DFT results

| compound | symmetry | case | theory | result |
|---|---|---|---|---|
| AgNiLu₂ | P4/mmm | - | r²SCAN | bulk modulus 90 GPa |
| MgAl2O4 spinel | Fd-3m | - | PBEsol with ACBN0's U's | mean U of the most electronegative anion's p shell by ACBN0 9.8 eV |
| Sn₂Sb₂Te₅ | P3̄m1 | - | LDA | volume 31 Å³ per atom |
| Bi₃RhMn | Cmmm | - | r²SCAN | elongation of the equilibrium shape 1.25; flatness of the equilibrium shape 4.75; share of the equilibrium shape on its main form of face 71 %; mean surface energy of the equilibrium shape 0.26 J/m²; formation energy of a 5 nm particle -0.079 eV per atom; sphericity of the equilibrium shape 0.61 |
| MgZrO3 | R3c | - | r2SCAN+rVV10 | volume 11 Å³ per atom |
| YBaF₅ | C2/c | - | HSE06 | calculated band gap 9.6 eV |
| Al₂Cu₃Ti | P3̄m1 | - | r2SCAN, from the Fermi surface | mean plasma frequency 5.00 eV |
| AlGeO₃ | P3̄1m | start: r²SCAN | G₀W₀@r2SCAN | least direct gap by G0W0 from r2SCAN 6.24 eV; excess of the least direct gap over the band gap by G0W0 from r2SCAN 0.00 eV |
| Mn₂Ge₃O₈ | C2/m | - | r2SCAN+U | energy of the cheapest swap of two unlike atoms 2.85 eV |
| Sc6NiTe2 | P-62m | - | r²SCAN | density 4.97 g/cm³; cohesive energy 4.45 eV/atom; states at Fermi level 1.081 per eV per atom |
| Sb₈Se₃ | R3̄m | - | r²SCAN | calculated band gap 0.0 eV |
| GaBa₃N₃ | P6₃/m | neutral N-site vacancy (V_{N}), N-rich | r²SCAN | formation energy 0.9 eV |
| Cu₂Sc₅ | C2/c | - | r²SCAN | bulk modulus 65 GPa |
| Mo₃Ta₂ | I4/mmm | - | r²SCAN | bulk modulus 248 GPa |
| Cu8AlSi2 | Immm | (123) surface | r²SCAN | adsorption energy of H by r2SCAN -0.35 eV; adsorption energy of CH3 by r2SCAN 0.47 eV; adsorption energy of H less that of CH3 by r2SCAN -0.82 eV |
| VSnO₄ | Cmmm | - | r2SCAN+U | volume 11 Å³ per atom |